[AM05] Na2MgZnSbAs (space group Pmm2) (remark: doubtful: the cell and its end members may not have kept one structure): E_mix (ref. Na₂MgZnAs₂ and Na₂MgZnSb₂, both P4̄m2) = 11.52 meV per atom
[PET-OMAD-S (machine-learned potential)] Na4Mg2Zn2Sb3As (space group Fmm2) (remark: doubtful: the cell and its end members may not have kept one structure): E_mix (ref. Na₂MgZnAs₂ and Na₂MgZnSb₂, both P4̄m2) = 0.748 meV per atom